## ScGeSi in Cmcm
PBEsol results
density: 4.72 g/cm³
states at Fermi level: 0.36 per eV per atom

## NbB12 in Fm-3m
r2SCAN results
density: 3.74 g/cm³
cohesive energy: 6.24 eV/atom
states at Fermi level: 0.13 per eV per atom

## CaIrO3-type NaCoF3
PBEsol results
density: 4.09 g/cm³

## Nb3TeCl7 in P3m1
r2SCAN+rVV10 results
density: 3.98 g/cm³
energy above competing phases: 14 meV/atom
cohesive energy: 4.44 eV/atom

## gamma′-V2O5 in Pnma
r2SCAN results
density: 3.20 g/cm³
energy above competing phases: 50 meV/atom
cohesive energy: 5.79 eV/atom
experimental value: V2O5 (Pmmn): density 3.35 g/cm³ (298 K); V2O5 (orthorhombic, Pmmn): cohesive energy 3802 kJ/mol (atomization energy at 0 K)

## NaPdH in P213
r2SCAN results
density: 5.62 g/cm³
energy above competing phases: 96 meV/atom
cohesive energy: 2.69 eV/atom

## Li5Pb6 in Immm
PBE results
density: 8.05 g/cm³
energy above competing phases: 28 meV/atom
cohesive energy: 2.56 eV/atom
states at Fermi level: 0.37 per eV per atom

## Hg2NbMoSe4 in Pmm2
optB88-vdW results
density: 7.83 g/cm³
states at Fermi level: 0.52 per eV per atom

## Na2Ag3Sb5Te10 in C2/m
r2SCAN results
density: 6.30 g/cm³
energy above competing phases: 23 meV/atom
cohesive energy: 2.57 eV/atom

## Gd3TiBi5 in P63/mcm
r2SCAN+rVV10 results
density: 10.57 g/cm³
energy above competing phases: 37 meV/atom
cohesive energy: 4.16 eV/atom
states at Fermi level: 0.33 per eV per atom

## ZrBCl in P-3m1
optB86b-vdW results
density: 4.90 g/cm³
energy above competing phases: 0 meV/atom
states at Fermi level: 0.22 per eV per atom

## TiO2 in Cmmm
r2SCAN results
density: 3.94 g/cm³
energy above competing phases: 117 meV/atom
cohesive energy: 6.66 eV/atom
experimental value: TiO2 (phase not stated): cohesive energy 435 kcal/mol; TiO2 (rutile, P42/mnm): density 4.24 g/cm³ (specific gravity)

## FeRh2Zn in Fm-3m
r2SCAN results
density: 10.24 g/cm³
energy above competing phases: -27 meV/atom
cohesive energy: 4.65 eV/atom
states at Fermi level: 0.37 per eV per atom

## Fe3O4 (ferrosoferric oxide) in Imma
r2SCAN+U results
density: 5.11 g/cm³
energy above competing phases: -26 meV/atom
experimental value: Fe3O4 (magnetite, Fd-3m): density 5.2 g/cm³ (synthetic)

## CsZnNbTe4 in I-4
r2SCAN results
density: 4.90 g/cm³
cohesive energy: 3.21 eV/atom

## Ti2NbAl in Cmcm
r2SCAN results
density: 5.34 g/cm³
energy above competing phases: -11 meV/atom
cohesive energy: 5.15 eV/atom
states at Fermi level: 0.70 per eV per atom

## rock-salt BaS in Fm-3m
r2SCAN results
density: 4.24 g/cm³
energy above competing phases: -330 meV/atom
cohesive energy: 4.92 eV/atom
experimental value: density 4.3 g/cm³ (cubic, 293 K), cohesive energy 918 kJ/mol (heats of formation)

## LaRuSn in Pnma
r2SCAN results
density: 8.51 g/cm³
energy above competing phases: 42 meV/atom
cohesive energy: 5.08 eV/atom
states at Fermi level: 0.61 per eV per atom

## NaHfOsH6 in F-43m
r2SCAN results
density: 8.62 g/cm³
cohesive energy: 3.55 eV/atom
states at Fermi level: 0.334 per eV per atom

## Bi2O2(C4O4) in C2/m
r2SCAN+rVV10 results
density: 5.74 g/cm³
energy above competing phases: 274 meV/atom
cohesive energy: 5.32 eV/atom

## Cs6Hf3AsF15 in P31m
r2SCAN results
density: 5.13 g/cm³
cohesive energy: 4.96 eV/atom

## SnPO3F in Cc
PBEsol results
density: 3.53 g/cm³

## Mg3BeAl3Si2 in P-62m
r2SCAN results
density: 2.42 g/cm³
energy above competing phases: 73 meV/atom
cohesive energy: 3.26 eV/atom
states at Fermi level: 0.22 per eV per atom

## LiPdH in I41md
PBEsol results
density: 6.33 g/cm³
states at Fermi level: 0.25 per eV per atom